DFT results

Formula & Case & Theory & Remark & Result \\
\hline
bare β-Ga2O3(010) & surface Ga atom (bonded to 4 O; 0.7 Å below the adsorbate-free surface's top heavy atom) beside reacted EtSH (split into C2H5S (on Ga) and H (on O)), coverage 0.73 per nm² & r2SCAN ΔSCF on r2SCAN+rVV10 geometries & its lab check passed, but had no case like this; the surface is metastable, as it has a lower form; its calibration, in a metal, may not carry over; other products may be lower & Ga 2p3/2 BE (vs. E$_{vac}$ of the adsorbate-free surface, one-point calibration to experiment) 1124.09 eV \\
bare GaAs(110) surface & surface Ga atom (bonded to 3 As, and to Cl of the adsorbate; 0.5 Å below the adsorbate-free surface's top heavy atom) beside intact adsorbed HfCl4, coverage 0.74 per nm² & r2SCAN ΔSCF on r2SCAN+rVV10 geometries & its lab check passed, but had no case like this; its calibration, in a metal, may not carry over & Ga 2p3/2 BE (vs. E$_{vac}$ of the adsorbate-free surface, one-point calibration to experiment) 1122.04 eV \\
bare GaP(110) surface & - & PBEsol ΔSCF on r2SCAN+rVV10 geometries & its calibration, in a metal, may not carry over & interior Ga 2p3/2 BE (depth ≈ 4 Å, vs. E$_{vac}$, one-point calibration to experiment) 1121.88 eV \\
amorphous SiO$_2$ bearing 4.1 OH groups per square nanometer & Ga atom (in C2H5Ga; bonded to C, and to 2 O of the surface) of the adsorbed product of the step O-H* + O-GaEt2* → (O)2GaEt* + C2H6 (earlier: GaEt3 binds at O-H and loses Et as C2H6), coverage 0.69 per nm² & HSE06 ΔSCF on r2SCAN+rVV10 geometries & its lab check passed, but had no case like this; one small patch, and a learned potential made the glass; the surface is metastable, as it has a lower form; its calibration, in a metal, may not carry over; the product may have lower forms & Ga 2p3/2 BE (vs. E$_{vac}$ of the adsorbate-free surface, one-point calibration to experiment) 1124.40 eV \\
bare a-InGaZnO$_4$ & surface Ga atom (bonded to 3 O, and to F of the adsorbate; 1.8 Å below the adsorbate-free surface's top heavy atom) beside reacted XeF2 (split into Xe (on Zn) and 2 × F (on Ga)), coverage 0.86 per nm² & PBEsol ΔSCF on r2SCAN+rVV10 geometries & its lab check passed, but had no case like this; one small patch, and a learned potential made the glass; its calibration, in a metal, may not carry over; other products may be lower & Ga 2p3/2 BE (vs. E$_{vac}$ of the adsorbate-free surface, one-point calibration to experiment) 1123.23 eV \\
clean Ru(0001) & Ga atom (in C2H6Ga; bonded to 2 C, and to 3 Ru of the surface) of the adsorbed product of the step GaMe3 → GaMe2* + Me*, coverage 0.99 per nm² & PBEsol ΔSCF on r2SCAN+rVV10 geometries & its lab check passed, but had no case like this; its calibration, in a metal, may not carry over; the product may have lower forms & BE(Ga 2p3/2) relative to the Fermi edge with single-line experimental calibration 1116.00 eV \\
clean Rh(111) & Ga atom (in C2H5Ga; bonded to C, and to 3 Rh of the surface) of reacted GaEt3 (split into C2H5Ga (on Rh) and 2 × C2H5 (on Rh)), coverage 1.01 per nm² & RPBE ΔSCF on r2SCAN+rVV10 geometries & its lab check passed, but had no case like this; its calibration, in a metal, may not carry over; other products may be lower & BE(Ga 2p3/2) relative to the Fermi edge with single-line experimental calibration 1116.09 eV \\
gaseous gallium triiodide (GaI3) & Ga atom (bonded to 3 I), isolated molecule & HSE06 ΔSCF on r2SCAN+rVV10 geometries & its lab check passed, but lacked some of these elements; its calibration, in a metal, may not carry over & Ga 2p3/2 photoelectron peak position on a vacuum-referenced binding-energy scale calibrated with one experimental line 1125.28 eV \\